Computed values

[DFT (r2SCAN)] amorphous In-Zn mixed oxide with a molar In-to-Zn ratio of 2:1, O atom (bonded to 4 In; 2.85 Å from the defect) at an O vacancy holding two H (charge 0; as two H on metals; the missing O was bonded to 3 In and 1 Zn; nearest metals In at 2.0 Å, In at 2.1 Å, In at 2.4 Å, Zn at 2.7 Å and In at 3.3 Å) (remark: not checked against measurements; a learned potential made the glass; with the core hole its sign may differ): O 1s BE shift (initial state only) vs. mean O BE of the defect-free film = -0.12 eV, initial-state chemical shift of the O 1s XPS binding energy from the same atom's defect-free value = 0.09 eV
[DFT (r2SCAN)] amorphous In-Ga mixed oxide with a molar In-to-Ga ratio of 1:5, O atom (bonded to 3 Ga; 3.66 Å from the defect) at an O vacancy (charge 0; the missing O was bonded to 3 Ga; nearest metals Ga at 1.4 Å, Ga at 1.6 Å, Ga at 2.8 Å, Ga at 3.2 Å and Ga at 3.4 Å) (remark: not checked against measurements; a learned potential made the glass; with the core hole its sign may differ): O 1s BE shift (initial state only) vs. mean O BE of the defect-free film = -0.09 eV, initial-state chemical shift of the O 1s XPS binding energy from the same atom's defect-free value = -0.12 eV